Computed values

Crystal, Case, Theory, Mean Bader charge on Mg atoms [e], Mean Bader charge on Zr atoms [e], Mean Bader charge on O atoms [e]
polar orthorhombic (Pca21) ZrO2 with Mg on 3.12% of the cation sites and compensating vacancies on 1.56% of the O sites, "(001) film at +1% biaxial strain, one quasi-random Zr31MgO63 cell", r2SCAN+rVV10, 1.77, 2.69, -1.35